Computed values

Compound, Space group, Case, Theory, Remark, Result
LaC6N9, Cmcm, "(010) surface, ending in N over 2 C", r²SCAN, -, energy of occupied surface states above the valence band maximum 0.21 eV; isotropic part of the surface stress tensor (positive for tension) 0.2 N/m
AgCuAl2S4, I-42m, Al vacancy, r2SCAN with HSE06 band edges, -, ε(-2/-3) − E_v 1.88 eV; E_c − ε(-2/-3) 0.69 eV
zinc-blende aluminium arsenide, -, H_i-Te_As, HSE06, Te_As–H_i(+2) is lower with its parts further apart; shallow levels aren't counted, max. stable charge state 2 e
InLaO, No. 129, -, r²SCAN, -, formation energy from the elements -2.28 eV atom⁻¹
Zr2Hf2C3 (001) surface, No. 12, terminated by Hf over C, r²SCAN, -, outward relaxation of surface Hf atoms relative to the slab center -0.12 Å
Ti5Si3B, P63/mcm, "(10-11) surface, ending in Ti2B over TiSi", r²SCAN, -, electron work function 3.43 eV
rhodium orthophosphate, No. 74, "neutral V_O defect, Wyckoff position 16j (0.22, 0.14, 0.56), O-rich limit", r²SCAN, -, E_f 3.93 eV
Sc4GeS3 (101) surface, No. 139, terminated by half a layer of ScS over ScS and ScGe, r²SCAN, -, electron work function 2.82 eV
Ni4Ge3Si, No. 11, dilute B_Si defect, r²SCAN, with a chemical potential of -0.53 eV for the replaced atom, solution enthalpy referenced to the pure solute element 0.98 eV
Al3InN4, No. 8, "C_N defect, 2a site at (0.69, 0, 0.69)", r2SCAN with HSE06 band edges, -, emission bandwidth at room temperature for electron capture by a center of charge 0 0.59 eV
CaSb2F8 (001) surface, No. 12, terminated by Sb over F, r2SCAN+rVV10, -, surface formation energy 0.20 J/m^2
antifluorite diberyllium carbide, -, C_i defect, HSE06, -, ε(-1/-2) − E_v 1.89 eV; E_c − ε(-1/-2) 0.02 eV
bixbyite diindium trioxide, No. 206, Zn_In-Ga_In, HSE06, -, ε(0/-1) − E_v 1.01 eV; E_c − ε(0/-1) 1.60 eV
C8H6AgN3O2, No. 14, -, HSE06, -, theoretical 1L band gap 3.54 eV
stannite ZnCu2SiTe4, -, "Si_Zn defect, at the chemical potential limit most favorable to the defect", r2SCAN+rVV10 with HSE06 band edges, -, defect formation energy at mid-gap 1.49 eV
Fe2TlS2 (150) surface, No. 63, "terminated by S over TlFe2, from the bulk band edges", r²SCAN, -, VBM depth below vacuum 4.12 eV
selenious anhydride (011) surface, No. 19, "terminated by O over Se, O and O, from the bulk band edges", HSE06, -, CBM depth below vacuum 3.30 eV
Y2O4, No. 12, V_Y defect, r2SCAN with HSE06 band edges, further charges may be stable, ε(-2/-3) − E_v 2.38 eV; E_c − ε(-2/-3) 3.36 eV
monoclinic ZrO2, P21/c, Ga on Zr's site next to Sc on Zr's site, HSE06, -, spin magnetic moment in the -2 charge state 0 Bohr magnetons
LuTaO4, I41/a, interstitial Lu, r2SCAN with HSE06 band edges, -, number of unpaired electrons (q = +3) 0.00; number of unpaired electrons (q = +2) 1; number of unpaired electrons (q = +1) 0.00; number of unpaired electrons (q = 0) 1; number of unpaired electrons (q = -1) 0.00
zinc metasilicate (100) surface, No. 72, terminated by O over Si and 2 O, r²SCAN, -, surface formation energy 0.62 J/m^2
beta-plumbous oxide, No. 57, "La_Pb defect, at the chemical potential limit most favorable to the defect", r2SCAN+rVV10 with HSE06 band edges, -, defect formation energy at mid-gap 0.69 eV
Ruddlesden-Popper Al2La2SrO7, -, V_Sr defect, DD-RSH-CAM, -, ε(-1/-2) − E_v 1.57 eV; E_c − ε(-1/-2) 4.07 eV
GaMgAgF6, No. 163, "H_i defect, at the chemical potential limit most favorable to the defect", r2SCAN with HSE06 band edges, -, "E_f(q = +1, E_F = E_VBM) -0.54 eV; E_f(q = 0, E_F = E_VBM) 3.01 eV; E_f(q = -1, E_F = E_VBM) 5.73 eV"
Ga2SiS, I-42d, Mg on Ga's site, HSE06, -, ε(+1/0) − E_v 0.31 eV; E_c − ε(+1/0) 1.81 eV; ε(0/-1) − E_v 0.77 eV; E_c − ε(0/-1) 1.35 eV
Fe6GeSi (101) surface, No. 123, terminated by half a layer of Fe over 2 Fe and GeSi, r²SCAN, -, surface formation energy 2.23 J/m^2
cubic cadmium(II) selenide, No. 216, "Cd_i defect, at the chemical potential limit most favorable to the defect", r2SCAN+rVV10 with HSE06 band edges, further charges may be stable, defect formation energy at mid-gap 0.49 eV
AlScN2, No. 26, Fe_Sc defect, r2SCAN with HSE06 band edges, -, ε(0/-1) − E_v 2.97 eV; E_c − ε(0/-1) 1.25 eV; ε(-1/-2) − E_v 4.06 eV; E_c − ε(-1/-2) 0.17 eV
spinel MgSc2Se4, Fd-3m, N on Se's site, HSE06, further charges may be stable, ε(+1/-1) − E_v 0.16 eV; E_c − ε(+1/-1) 1.87 eV
Al6Ge5, No. 167, electron self-trapping, r²SCAN, no self-trapped carrier was found, self-trapping energy E_ST 0.00 eV
zinc diselenite (010) surface, No. 15, "terminated by 2 O over ZnO, from the bulk band edges", HSE06, -, CBM depth below vacuum 3.48 eV
α-quartz SiO2, P3221, Mg on Si's site next to Zr on Si's site, HSE06, Mg_Si–Zr_Si(0) has rearranged away from the named sites; the host may rearrange around Mg_Si–Zr_Si(0), metastable ε(0/-1) − E_v 3.75 eV; metastable E_c − ε(0/-1) 4.03 eV